{"compound": "Hg₃H₂As₂O₈", "space_group": "#15", "method": "r2SCAN+rVV10", "electric field gradient Vzz at H [×10²¹ V/m²]": 1.94, "ηQ(H)": 0.19, "abs(CQ) for H [MHz]": 0.134, "highest nuclear quadrupole resonance frequency of hydrogen [MHz]": 0.107, "electric field gradient Vzz at As [×10²¹ V/m²]": 5.45, "ηQ(As)": 0.81}
{"compound": "Sn₂VNb₄", "space_group": "#166", "method": "r²SCAN", "Fermi-level density of states g(EF) in the presence of SOC [per eV per atom]": 0.54}
{"compound": "BaRuSn4", "space_group": "I4/mcm", "method": "r²SCAN", "unscreened Drude plasma energy [eV]": 1.71, "minimum principal-axis bare plasma energy ħω_p,min [eV]": 1.56, "lowest plasmon energy [eV]": 12.47, "solar absorptance at zero transmittance [%]": 54, "light transmittance τv of a 10 nm layer [%]": 38, "width of the hyperbolic frequency range [eV]": 0.00}
{"compound": "NbCr₃Ag₂S₈", "space_group": "#17", "method": "r²SCAN", "number of electrons in occupied 4d states per Ag atom": 9.7, "centre of gravity of the occupied Ag 4d states with respect to the top of the valence band [eV]": -3.74, "number of electrons in occupied 3d states per Cr atom": 4.7, "centre of gravity of the occupied Cr 3d states with respect to the top of the valence band [eV]": -2.41, "number of electrons in occupied 4d states per Nb atom": 3.7, "number of electrons in occupied 3p states per S atom": 4.7}
{"compound": "C₁₆H₁₅IN₂", "space_group": "#2", "method": "r2SCAN+rVV10", "average volume of carbon atoms by Bader partitioning [Å3]": 10.4, "average volume of hydrogen atoms by Bader partitioning [Å3]": 6.3, "average volume of nitrogen atoms by Bader partitioning [Å3]": 12.7, "average volume of iodine atoms by Bader partitioning [Å3]": 57.2}
{"compound": "VSnCuS₄", "space_group": "#74", "method": "r²SCAN", "Cu–S nearest-neighbor distance [Å]": 2.30, "V–S nearest-neighbor distance [Å]": 2.46, "Sn–S nearest-neighbor distance [Å]": 2.56}
{"compound": "Pd₂Ba₅", "space_group": "#15", "method": "r²SCAN", "ωp [eV]": 1.31, "vF,rms [×10⁵ m/s]": 2.17, "electrical resistivity times electron MFP [×10⁻¹⁶ Ω m²]": 67.4, "ωp,min [eV]": 1.20, "maximum Drude plasma frequency [eV]": 1.38, "electrical resistivity times electron mean free path (ρ·λ) for transport along the best axis [×10⁻¹⁶ Ω m²]": 62.1}
{"compound": "Mn₂ZrGe₂", "space_group": "#139", "method": "r²SCAN", "real part ε1 of the complex permittivity for 633 nm light": 2.4, "imaginary part of the relative permittivity at 633 nm": 19}
{"compound": "VBa₂O₂F₅", "space_group": "#2", "method": "r²SCAN", "bulk modulus B0 [GPa]": 48}
{"compound": "Ni₅CuS₈", "space_group": "#216", "method": "r²SCAN", "average volume of copper atoms by Bader partitioning [Å3]": 12.9, "average volume of nickel atoms by Bader partitioning [Å3]": 9.9, "average volume of sulfur atoms by Bader partitioning [Å3]": 18.9}
{"compound": "Ga₂InMg₂", "space_group": "#127", "method": "r²SCAN", "R at λ = 450 nm [%]": 82, "R at λ = 550 nm [%]": 84, "R at λ = 633 nm [%]": 86, "R at λ = 650 nm [%]": 87}
{"compound": "Sn₇MgBa₂", "space_group": "#115", "method": "r²SCAN", "Ba-5d N(EF) per eV per Ba atom": 0.44, "Sn-5s N(EF) per eV per Sn atom": 0.090, "Sn-5p N(EF) per eV per Sn atom": 0.28}